Computed values

| formula | symmetry | system | method | electron work function [eV] |
|---|---|---|---|---|
| AgRuO4 | I41/a | (101) surface, ending in O over O, Ru, O, O and Ag | DFT (r2SCAN) | 6.32 |
| BaMg6Ag4(10-10) slab | #187 | 2 Mg termination above Ag | DFT (r2SCAN) | 3.32 |
| GdCu | Pm-3m | (111) surface, ending in half a plane of Cu over Gd | DFT (r2SCAN) | 2.88 |
| Mg4In2N(103) slab | #141 | Mg (out of Mg2In) termination above MgIn (out of Mg2In) and Mg2InN | DFT (r2SCAN) | 3.65 |
| YNiAl4Ge2(0001) slab | #166 | Al termination above Ge | DFT (r2SCAN) | 3.80 |
| CoNi3(001) slab | #47 | half a layer of Ni termination above Ni and Co | DFT (r2SCAN) | 4.55 |
| SrMo6Se4S4(100) slab | #1 | half a layer of Sr termination above Se | DFT (r2SCAN) | 3.88 |
| LaAuGe | P63mc | (10-12) surface, ending in half a plane of Au over Ge | DFT (r2SCAN) | 3.75 |
| Pd3Bi(010) slab | #51 | PdBi termination above 2 Pd | DFT (r2SCAN) | 4.15 |
| W2As3 | C2/m | (20-1) surface, ending in As over As | DFT (r2SCAN) | 5.08 |
| Ti8Al4CO3 | P-3m1 | (10-11) surface, ending in Ti over Al, Ti, C, Ti, Al, O and Ti | DFT (r2SCAN) | 3.46 |
| Ba2FeNi2N2 | Cmce | (110) surface, ending in half a plane of Fe over N | DFT (r2SCAN) | 2.29 |